First-principles data

Si_2Ge≡Ge• dangling bond with added H, near the SiO2/relaxed Si0.5Ge0.5(001) interface, within Si0.5Ge0.5, 0.6 Å from interface no. 2 by DFT-r2SCAN (remark: one site in one model; shallow levels aren't counted; a lower structure may be missing) => stable charge across the gap of Si0.5Ge0.5 0.00 e